| crystal | symmetry | system | functional | workfunction [eV] |
|---|---|---|---|---|
| Au3 Pd4 Sc1(100) | I4/mmm | 8.2 Å film | HISS | 4.71 |
| LiNi2Si | Fm-3m | (110) surface, 3.9 Å film | GGA-PBEsol | 3.89 |